Crystal & Case & Functional & Remark & Result \\
\hline
free pair of neutral titanium and strontium atoms & lowest electronic state found, relative to the separated-atom limit & scalar-relativistic r2SCAN & not checked against measurements; r2SCAN's free Ti atom has a configuration that isn't the lowest in CCSD(T) & interaction energy at a separation of 1.5 Å 16.45 eV; interaction energy at a separation of 1.6 Å 10.87 eV; interaction energy at a separation of 1.8 Å 4.780 eV; interaction energy at a separation of 2 Å 1.907 eV; interaction energy at a separation of 2.2 Å 0.607 eV; interaction energy at a separation of 2.4 Å -0.026 eV \\
elementary step CH3CH2CH2C* → CH3CH2CHC* + H* at the Al/Ni-terminated (110) surface of NiAl & - & harmonic transition-state theory on optB88-vdW//rev-vdW-DF2 & the same calculation in rev-vdW-DF2 missed its lab check on barriers & log10 of the rate constant of the forward reaction in s⁻¹ at 200 °C 5.7; log10 of the rate constant of the forward reaction in s⁻¹ at 300 °C 7.0; log10 of the rate constant of the forward reaction in s⁻¹ at 400 °C 8.0; log10 of the reverse reaction rate per site in s⁻¹ at unit coverages and 300 °C 7.6 \\
amorphous In-Ga-Zn oxide (In:Ga:Zn = 10:1:1) & O atom (neighbours Zn at 1.97 Å (which has 4 O), In at 2.09 Å (5 O), In at 2.20 Å (6 O), In at 2.20 Å (6 O)), defect-free, quenched sample 2 & LAK ΔSCF on r2SCAN geometries & not checked against measurements; a learned potential made the glass & EB(O 1s) − ⟨EB(O 1s, defect-free film)⟩ 0.62 eV \\
clean (0001) facet of Ru & MoO2Cl2 adsorbed on a full inhibitor layer of acetylacetone (enol) (bound by Hacac → C5H7O2* + ½ H2; 2.5 per nm²), less one molecule per cell,, in-plane cell area 1.57 nm² & transition-state theory on r2SCAN+rVV10 & not checked against measurements; with estimated vibrations & Arrhenius parameter Ea of molecular desorption at 400 °C 2.62 eV; log10(A_des / s⁻¹) for molecular desorption at 400 °C 17.4; log10 of the molecular desorption rate constant in s⁻¹ at 250 °C -7.9; log10 of the molecular desorption rate constant in s⁻¹ at 400 °C -2.2; log10 of the molecular desorption rate constant in s⁻¹ at 550 °C 1.3 \\